Simulation summary

Crystal, Space group, System, Theory, Remark, Total spin magnetic moment of the cell [μ_B], Largest atomic spin magnetic moment [μ_B]
PbGeI4, C2/m, "Al substituting for Pb, 16.7% Al", DFT (LDA), -, 1, 0.506
BeLa3AlS7, "P63, hexagonal", "Ge at the Al position, sublattice concentration 1/4", r²SCAN+D3(BJ), -, 1, 0.221
stannite-type Cu2CdSiTe4, -, "vanadium at the Cd position, sublattice concentration 1/4", DFT-r2SCAN, -, 3, 2.720
Sr3As2 (tristrontium diarsenide), "C2/m, monoclinic", "Ge at the As position, sublattice concentration 1/14", DFT (LDA), "doubtful: the moment doesn't fit the electron count, so bands are partly filled on this k-mesh", 1.145, 0.454
Na6Np2O7N, "P1, triclinic", two widely spaced dopants, DFT-PBEsol, -, 6, 1.518
Mg3MnO4, "Cmmm, orthorhombic", "neutral Mn vacancy, supercell size: 32 atoms", TASK, -, 5, 4.540
NaTePO5, "P-1, triclinic", "N at the O position (site 5 of 5), sublattice concentration 1/20", DFT-PBEsol, -, 1, 0.368
W3Se2Te4, P-6m2, "I substituting for Se, 1 in 8", DFT (LDA), doubtful, 0.002, 0.000
Ca3VN3, "Cmcm, orthorhombic", "Cd at the vanadium position, sublattice concentration 1/4", DFT-r2SCAN, -, 1, 0.365
Hf3SnS4Se4, "P3m1, trigonal", "Sb at the S position (site 2 of 4), sublattice concentration 1/12", vdW-DF, doubtful, 0.121, 0.043
CaOF, "C2/m, monoclinic", "N at the O position, sublattice concentration 1/8", DFT-r2SCAN, -, 1, 0.393
Mg5Ni3O8, "R-3m, rhombohedral", "neutral Mg vacancy (site 2 of 3), supercell size: 32 atoms", DFT-PBEsol, "doubtful: the moment doesn't fit the electron count, so bands are partly filled on this k-mesh", 11.88, 1.457